formula, symmetry, system, functional, calculated widest DOS gap near the Fermi level EF [eV], calculated gap between the highest occupied and lowest unoccupied levels [eV]
CuB2SnO6, "P-1, No. 2", "neutral B monovacancy (VB), 30-atom cell", r2SCAN meta-GGA, 2.091, 0.419
Hg2Zn5Se2Te5, P1, -, HSE06 hybrid DFT, 1.140, 1.140